Simulation summary

BEEF-vdW on rev-vdW-DF2 geometries predicts that an ordered monolayer of the alkene C12H7F17 (Ge-H* + R-CH=CH2 → Ge-CH2CH2R*, R = 1H,1H,2H,2H-perfluorodecyl) on Ge(100)-(2×1), with one H on each dimer atom (3.13 molecules per nm², 2 per cell) (remark: not checked against measurements) has a reaction energy per molecule (from the uncoated surface and the gas, negative if favourable) of -1.92 eV.